Simulation summary

According to EAM (force field), tetragonal Ag5Al (space group P4/mmm) (6 GPa) (remark: without LO-TO splitting) has a highest zone-center phonon of 279 cm⁻¹.
According to MACE-MPA-0 (machine-learned potential), cubic ZrFeCo4 (space group F-43m) has a shear modulus (Hill average) of 64.27 GPa, a Young's modulus (Hill average) of 173.5 GPa, an elastic constant C11 of 265.8 GPa, an elastic constant C12 of 155.9 GPa, an elastic constant C44 of 71.36 GPa and a highest zone-centre vibration of the computed cell of 340.7 cm⁻¹.
At the GGA-PBEsol level, monoclinic NaLi5O6 (space group Cm) shows a formation energy of -1.4 eV per atom.
At the mBEEF level, NbVMn2 (space group Fm-3m) shows a volume of 13 Å³ per atom.
At the r²SCAN level, tetragonal Pd2Ag2Al (space group I4/mmm) (shear strain of +1.5% between the [100] and [001] directions) shows a mean distance to the nearest neighbour of 2.684 Å, a shortest distance from Pd to its first shell of neighbours of 2.563 Å and a longest distance from Pd to its first shell of neighbours of 3.082 Å.
According to HSE, monoclinic MgAlSiN3 (space group P2_1) (remark: without LO-TO splitting) has a highest zone-center phonon of 912 cm⁻¹.
At the LDA level, tetragonal WIrCu (space group P4/nmm) shows a density of states within about 0.2 eV of the Fermi level of 0.655 states/eV per atom.
According to r²SCAN, orthorhombic MgCuAl (space group Imma) (10 GPa) has a longest distance from Al to its first shell of neighbours of 2.523 Å and a change in volume of -8.660 %.
At the SevenNet-l3i5 (machine-learned potential) level, rhombohedral Zr2Ir3In2 (space group R-3m) shows an elastic constant C44 of 28.26 GPa, a Poisson's ratio (Hill average) of 0.387, a longitudinal speed of sound in a polycrystal of 4.031 km/s, a transverse speed of sound in a polycrystal of 1.730 km/s and an elastic Debye temperature of 215.6 K.
According to MS0, MgBe3O4 (space group Cm) has a formation energy of -2.8 eV per atom.
At the DD-PBE0 level, tetragonal RbLiCdTe2 (space group I-4m2) shows a calculated band gap of 2.3 eV.
According to r²SCAN, rhombohedral CdZn2In2O6 (space group R3m) ((11-20)-plane biaxial strain: +1.5%) has an energy relative to the unstrained cell of 3.356 meV/atom and a mean in-plane stress, positive in tension of 2.685 GPa.